BiSbSc3Te [P2/m, monoclinic], (1+1) SL
functional: PET-OMAD-S (machine-learned potential)
volume: 25 Å^3/atom

HfTiNi3CuGa2 [P3m1], 2 + 2 superlattice
functional: PET-OMat-S (machine-learned potential)
volume: 14 Å^3/atom

CaGeMgN4Si [I-4, tetragonal], (1+1) SL
functional: DFT-PBEsol
volume: 12 Å^3/atom

InSn [P-3m1], 2 + 2 superlattice
functional: DFT-r2SCAN
volume: 27 Å^3/atom

Ta-W-Ir compound Ta6WIr5 [Cmmm, orthorhombic]
functional: SevenNet-0 (machine-learned potential)
volume: 16 Å^3/atom

Ti2TaNbC3 (titanium tantalum niobium carbide) [P21/m, monoclinic], (2+2) SL
functional: DFT-r2SCAN
volume: 12 Å^3/atom

Cr-Cu-Pt compound Cr6CuPt [Pm-3, cubic], (1+1) SL
functional: SevenNet-0 (machine-learned potential)
volume: 12 Å^3/atom

NTi2Zn MAX phase
functional: SOGGA
volume: 13 Å^3/atom